Calculated properties

PBEsol run on ordered Hf₀.₅Ti₀.₅Si, (100) film, about 7 Å thick, orientation given in the ordered crystal's axes, with niobium in place of the outermost titanium finished: density of states within about 0.2 eV of the Fermi energy = 0.658 states/eV per atom
PET-OMAD-S (machine-learned potential) run on Al1 In2 N6 Sc3 in C2/m finished: Hill shear modulus = 113.6 GPa, Hill Young's modulus EH = 286.2 GPa
r2SCAN run on 4H-Ge, neutral vacancy (site 1 of 2), cell size N_atoms = 32 (remark: doubtful) finished: total magnetization of the cell = 0.110 μB, maximum atom-resolved spin moment = 0.018 μB
PBE run on FeNiSi4 in R-3m, Cu substituting for Fe, 1 in 4 finished: unit-cell parameter a = 3.829 angstrom, c-axis length = 18.78 angstrom, average distance from the dopant site to its 8 nearest neighbors = 2.405 angstrom, volume change per atom = 1.271 %